Calculated properties

Formula; Case; Theory; Remark; Result
indium gallium zinc oxide; knocked-on oxygen atom, layered, Ga/Zn-ordered structure, axes b < a < c, bonded to 3 In and 1 Zn, 182-atom cell at 0 K, kicked about 3° off [010], 43° from pointing at a bonded neighbour, on a line that passes 0.2 Å from the O atom 3.3 Å ahead, one trajectory after a recoil of 14.3 eV; RPBE on r2SCAN geometries; "not checked against measurements; may depend on the k-points and the cell's size"; energy stored in the relaxed damage 5.78 eV
ordered In0.5Ga0.5As; knocked-on indium atom, CuAu-type ordered zincblende, As_4 first-neighbour shell, 144 atoms, T = 0 K, direction [-0.48 -0.73 1] at 14° to the closest bond, passing 0.6 Å from the As atom 2.5 Å ahead, one MD run with a 10.9 eV recoil; RPBE on r2SCAN geometries; not checked against measurements; energy stored in the relaxed damage 4.49 eV
disilicon dinitride oxide; knocked-on silicon atom, sinoite structure with axes ordered c < b < a, struck atom with 3 N and 1 O neighbours, 200-atom supercell at 0 K, kicked along [0.4 -1 0.14], 32° from pointing at a bonded neighbour, on a path that misses the Si atom 3.0 Å ahead by 0.5 Å, one trajectory after a 56.3 eV recoil; HSE06 on r2SCAN geometries; not checked against measurements; energy stored in the relaxed damage 4.87 eV
hafnium dioxide; knocked-on oxygen atom, baddeleyite, monoclinic angle β = 99°, a < b < c, 3 Hf nearest neighbours, 192-atom box at 0 K, PKA kicked along [1 -0.98 0.34], 17° off the direction to a bonded neighbour, path passing 0.6 Å from the Hf atom 2.0 Å in front; r2SCAN molecular dynamics; not checked against measurements; energy stored in the relaxed damage (after a recoil of 42.8 eV) 5.05 eV